Ti₃NbO₇N in Cm was studied in r²SCAN, where its ΔHf equals -2.95 eV/atom.
Sc₂SbTe(10-12) in P6₃/mmc was studied in r2SCAN+rVV10, where its E_vac − EF equals 2.98 eV.